We ran PBEsol on HSE06 geometries on the vacancy-Si pair (VO–SiHf) in ferroelectric orthorhombic hafnium dioxide (charge -1, spin 1/2, on the O site with 3 Hf at a mean 2.10 Å, about C1 symmetry, nucleus: O with 3 Hf at 2.02 to 2.09 Å, 3.05 Å from the atom with the most spin) (remark: the electron may be partly the host's own) and found that its ¹⁷O isotropic hyperfine coupling constant is -10.6 MHz, its ¹⁷O dipolar hyperfine coupling T (A∥ = a_iso + 2T) is -1.26 MHz and its Voronoi atomic spin population ρ is 0.022 electrons.
When a SiH3SiH2 adsorbate on Si-terminated Mo3Si(110) bearing 5.9 O atoms nm⁻² (cell cross-section 1.35 nm^2) is calculated with r2SCAN+rVV10//rev-vdW-DF2 (remark: the same calculation in rev-vdW-DF2 missed its lab check on clean surfaces; the layer rearranges into a higher form than its reference, and a lower one may exist; an adsorbate has partly split), the formation energy ΔEf with respect to gaseous SiH4 and H2 is -1.93 eV and the adsorption energy difference from the bare surface (positive if weaker) is 0.15 eV.
When Ru36Al54N10 (amorphous) (amorphized by a melt-quench cycle) is calculated with DFT (PBEsol) (remark: a learned potential made the glass), the shortest d(N–N) is 2.63 Å, the smallest distance between nitrogen and ruthenium atoms is 1.92 Å, the smallest distance between nitrogen and aluminum atoms is 1.82 Å, the shortest d(Ru–Ru) is 2.38 Å, the smallest distance between ruthenium and aluminum atoms is 2.33 Å and the shortest d(Al–Al) is 2.40 Å.
We ran G0W0@ωB97X-D3(BJ)//ωB97X-D3(BJ) on gaseous AlOCl2 (name: dichlorooxoaluminium) (remark: not checked against measurements) and found that its electron binding energy of occupied level 1, numbered downward from the highest with degenerate levels taken together is 12.5 eV, its electron binding energy of occupied level 2, numbered downward from the highest with degenerate levels taken together is 12.7 eV, its electron binding energy of occupied level 3, numbered downward from the highest with degenerate levels taken together is 12.9 eV, its electron binding energy of occupied level 4, numbered downward from the highest with degenerate levels taken together is 13.0 eV, its electron binding energy of occupied level 5, numbered downward from the highest with degenerate levels taken together is 13.0 eV and its electron binding energy of occupied level 6, numbered downward from the highest with degenerate levels taken together is 13.4 eV.
We ran hybrid DFT (HSE06) on the Cd-As pair (CdGa–AsN) in wurtzite gallium(III) nitride (No. 186) (global-minimum configuration found for each charge state) (remark: not checked against measurements) and found that its ΔEf (q = +1, EF = E_VBM) at a hydrostatic volume change ΔV/V0 = -1.5% is 440 meV, its ΔEf (q = +1, EF = E_VBM) at a hydrostatic volume change ΔV/V0 = +1.5% is -429 meV, its change in defect formation energy at +2% biaxial strain in the (001) plane for charge state +1, with the Fermi level at the VBM is -1151 meV, its ΔE_form (-1% strain, uniaxial stress ∥ [100], q = +1, EF at VBM, most stable orientation) is 263 meV and its ΔE_form (+1% strain, uniaxial stress ∥ [100], q = +1, EF at VBM, most stable orientation) is -191 meV.
When the band of the umbrella of CH3 bonded to O (one mode per cell) at the reacting site before the step OMe* → O* + CH3* (earlier: OMe is adsorbed alone) on clean Rh(111) (supercell cross-section 1.0 nm²) is calculated with DFT (PBEsol) (remark: not checked against measurements), the IR intensity per cell with the field normal to the surface is 0.9 km/mol.
When an unsupported 6-cation-layer (100) slab cleaved from ferroelectric o-ZrO2 (Pca21) (c-polar, 1×2 surface cell (51 Å²), clean faces, 1 Al_Zr + 1 F_O, both at the second cation layer) is calculated with r2SCAN+rVV10 (remark: not checked against measurements), the solution energy per aluminum atom, corundum and HF in, monoclinic ZrO2 and H2O out is -0.664 eV per Al and the change in vacuum-level discontinuity on dopant incorporation (surface near the dopants minus remote surface) is 0.33 eV.
When TaCp adsorbed on Si-terminated TaSi2(10-12) precovered with 15.7 Si per nm² (cell cross-section 1.53 nm^2) is calculated with rev-vdW-DF2 (remark: the layer has a lower arrangement that the search missed; the layer is metastable), the shortest Ta–Si bond length between adsorbate and surface is 2.58 Å, the maximum Ta-C bond length within the adsorbate is 2.43 Å and the r_max(C–C), adsorbate-internal bonds is 1.43 Å.
We ran RPBE on r2SCAN geometries on Ta diffusion by exchange with a vacancy in titanium diboride (No. 191) (substitutional on the Ti site, paired with V_Ti) (remark: not checked against measurements; may not be converged with the cell's size) and found that its vacancy–solute binding energy, positive for attraction is 0.28 eV.
We ran hybrid DFT (HSE06) on a Mo dopant on a Si site (MoSi) in 3C-silicon carbide (3C polytype, charge 0, spin 1, about Td symmetry, nucleus: Si with 4 C at 1.87 to 1.89 Å, 3.12 Å from the atom with the most spin, mean of 12 alike) (remark: the isotropic part lacks core polarization) and found that its ²⁹Si a_iso is -24.1 MHz and its anisotropic ²⁹Si hyperfine constant b (A∥ = a + 2b) is -1.45 MHz.
We ran PBE0-D3(BJ)//ωB97X-D3(BJ) on the product complex of the gas-phase ligand exchange Hf(N(CH3)2)4 + AlCl3 → Hf(N(CH3)2)3Cl + Al(N(CH3)2)Cl2 (spin singlet) (remark: not checked against measurements) and found that its enthalpy relative to the separated reactants at 298 K is -264.2 kJ mol⁻¹.
When F on O's site next to Y on Zr's site in monoclinic ZrO2 (P21/c) (in its lowest form at each charge) is calculated with HSEsol (remark: the supercell may bias an open shell's anisotropy; not checked against measurements), the slope of defect formation energy vs. (001) biaxial tensile strain, charge state +1, Fermi level at VBM is -93 meV/% and the strain coefficient of the formation energy for uniaxial stress along [100], tension positive, charge state q = +1, EF = VBM is -19 meV/%.